First-principles data

B2 IrAl (Pm3̄m), point defect V_Al⁰, 32-atom cell
functional: DFT (PBEsol)
mean outward shift of the defect site's first shell of neighbours: 0.009 Å
largest shift of a host atom: 0.061 Å

Ga₃P₂As (Cm), point defect P_As⁰ (site 2 of 2), 36-atom cell
functional: DFT (r2SCAN)
mean outward shift of the defect site's first shell of neighbours: -0.060 Å
largest shift of a host atom: 0.066 Å